When Y,Si-codoped m-ZrO2 (P21/c), 12.5% Y and 6.25% Si per cation site, compensating V_O on 3.12% of O sites (σ = 0, single SQS configuration, Zr26Y4Si2O62) is calculated with GGA-PBEsol (remark: not checked against measurements), the mean electronic dielectric constant is 4.93.

When polar orthorhombic HfO2 whose cation sites are 6.25% Al and 6.25% Gd, with 3.12% of the O sites vacant to compensate (σ = 0, single SQS configuration, Hf28Al2Gd2O62) is calculated with r²SCAN+rVV10 (remark: not checked against measurements; the polar phase is strongly distorted), the mean electronic dielectric constant is 4.59.

We ran HSE on (Mg, Mo) co-doped monoclinic ZrO2 (P21/c) with 6.25% Mg and 6.25% Mo on the cation sites (σ = 0, single SQS configuration, Zr28Mg2Mo2O64) (remark: not checked against measurements) and found that its mean electronic dielectric constant is 4.60.

When polar o-ZrO2 co-doped on the cation sublattice with Sr (6.25%) and W (6.25%) (σ = 0, single SQS configuration, Zr28Sr2W2O64) is calculated with HSE (remark: not checked against measurements), the mean electronic dielectric constant is 4.65.

When polar orthorhombic Hf0.5Zr0.5O2 whose cation sites are 3.12% Al and 3.12% Gd, with 1.56% of the O sites vacant to compensate (σ = 0, single SQS configuration, Hf15Zr15AlGdO63) is calculated with r²SCAN (remark: not checked against measurements), the mean electronic dielectric constant is 4.76.

When monoclinic (P21/c) Hf0.5Zr0.5O2 with Ca on 6.25% of the cation sites and Ta on 12.5% of the cation sites (stress-free, one quasi-random Hf13Zr13Ta4Ca2O64 cell) is calculated with HSE (remark: not checked against measurements), the mean electronic dielectric constant is 4.41.

When polar orthorhombic Hf0.25Zr0.75O2 (space group 29) with cation-site Ca at 6.25% and compensating O vacancies on 3.12% of the O sublattice (σ = 0, single SQS configuration, Zr23Hf7Ca2O62) is calculated with r²SCAN (remark: not checked against measurements), the mean electronic dielectric constant is 4.81.

When La,H-codoped polar orthorhombic Hf0.5Zr0.5O2 (Pca2₁) with La on 3.12% of cation sites and H on 1.56% of anion sites (σ = 0, single SQS configuration, Zr16Hf15LaO63H) is calculated with DFT-LDA (remark: not checked against measurements), the mean electronic dielectric constant is 5.34.

We ran r²SCAN+rVV10 on polar o-HfO2 co-doped on the cation sublattice with Si (6.25%) and Sn (6.25%) (σ = 0, single SQS configuration, Hf28Si2Sn2O64) (remark: not checked against measurements; the polar phase is strongly distorted) and found that its mean electronic dielectric constant is 4.58.

We ran GGA-PBEsol on HfO2 in the tetragonal P42/nmc structure with Lu replacing 6.25% of the cations, charge-balanced by vacancies on 1.56% of the O sites (εxx = εyy = -2% referred to the polar phase's (111) plane, this phase's own lowest-energy orientation, one SQS realization, Hf30Lu2O63) (remark: not checked against measurements; the tetragonal cell is distorted, and is tetragonal only on average) and found that its mean electronic dielectric constant is 5.03.

When tetragonal (P42/nmc) ZrO2 co-doped with 3.12 at.% Ge and 3.12 at.% Ce (cation basis) (σ = 0, single SQS configuration, Zr30GeCeO64) is calculated with r²SCAN (remark: not checked against measurements), the mean electronic dielectric constant is 5.11.

We ran HSE on polar o-HfO2 co-doped on the cation sublattice with Ba (3.12%) and Ta (6.25%) (σ = 0, single SQS configuration, Hf29Ta2BaO64) (remark: not checked against measurements) and found that its mean electronic dielectric constant is 4.46.

When polar o-ZrO2 co-doped on the cation sublattice with Y (6.25%) and W (3.12%) (σ = 0, single SQS configuration, Zr29Y2WO64) is calculated with HSE (remark: not checked against measurements), the mean electronic dielectric constant is 4.68.

When polar o-HfO2 co-doped on the cation sublattice with Sc (6.25%) and Mo (3.12%) (σ = 0, single SQS configuration, Hf29Sc2MoO64) is calculated with DFT-LDA (remark: not checked against measurements), the mean electronic dielectric constant is 5.34.

We ran GGA-PBEsol on polar o-HfO2 co-doped on the cation sublattice with Y (3.12%) and V (3.12%) (σ = 0, single SQS configuration, Hf30YVO64) (remark: not checked against measurements) and found that its mean electronic dielectric constant is 5.27.

When polar orthorhombic (Pca21) ZrO2 with Ca on 6.25% of the cation sites and Nb on 12.5% of the cation sites (stress-free, one quasi-random Zr26Nb4Ca2O64 cell) is calculated with GGA-PBEsol (remark: not checked against measurements), the mean electronic dielectric constant is 5.63.

We ran r²SCAN+rVV10 on polar orthorhombic Hf0.5Zr0.5O2 (space group 29) with cation-site K at 6.25% and compensating O vacancies on 4.69% of the O sublattice (σ = 0, single SQS configuration, Hf15Zr15K2O61) (remark: not checked against measurements; a more distorted form of the stress-free polar phase is lower) and found that its mean electronic dielectric constant is 4.73.

We ran GGA-PBEsol on Hf0.75Zr0.25O2 with the monoclinic P21/c structure, Y acceptors on 12.5% of the cation sublattice, O-site vacancies (3.12%) providing charge compensation (σ = 0, single SQS configuration, Hf21Zr7Y4O62) (remark: not checked against measurements) and found that its mean electronic dielectric constant is 4.88.

We ran HSE on Hf0.75Zr0.25O2 in the tetragonal P42/nmc structure with Sc replacing 12.5% of the cations, charge-balanced by vacancies on 3.12% of the O sites (σ = 0, single SQS configuration, Hf21Zr7Sc4O62) (remark: not checked against measurements; the tetragonal cell is distorted, and is tetragonal only on average) and found that its mean electronic dielectric constant is 4.44.

When polar orthorhombic ZrO2 whose cation sites are 6.25% La and 6.25% Sc, with 3.12% of the O sites vacant to compensate (σ = 0, single SQS configuration, Zr28La2Sc2O62) is calculated with r²SCAN+rVV10 (remark: not checked against measurements; a more distorted form of the stress-free polar phase is lower), the mean electronic dielectric constant is 4.94.

When polar o-HfO2 co-doped on the cation sublattice with Sr (3.12%) and Ta (6.25%) (σ = 0, single SQS configuration, Hf29Ta2SrO64) is calculated with HSE (remark: not checked against measurements), the mean electronic dielectric constant is 4.44.

We ran HSE on polar o-ZrO2 co-doped on the cation sublattice with Sc (12.5%) and Mo (6.25%) (σ = 0, single SQS configuration, Zr26Sc4Mo2O64) (remark: not checked against measurements) and found that its mean electronic dielectric constant is 4.70.

When Si-substituted Pca2₁ Hf0.25Zr0.75O2, 6.25% of cation sites (σ = 0, single SQS configuration, Zr23Hf7Si2O64) is calculated with GGA-PBEsol (remark: not checked against measurements; a more distorted form of the stress-free polar phase is lower), the mean electronic dielectric constant is 5.31.

We ran DFT-LDA on polar orthorhombic (Pca21) HfO2 with Sr on 6.25% of the cation sites and Mo on 6.25% of the cation sites (stress-free, one quasi-random Hf28Sr2Mo2O64 cell) (remark: not checked against measurements) and found that its mean electronic dielectric constant is 5.44.